Calculated properties

| Formula | Symmetry | Method | Theoretical Eg [eV] | experimental value |
|---|---|---|---|---|
| As₅Ga₃In₂ | Cm, monoclinic | r2SCAN | 0.4 | Ga0.6In0.4As (alloy, F-43m): band gap 0.9 eV (polycrystal, direct, n-type, extrapolated to 0 K, optical absorption) |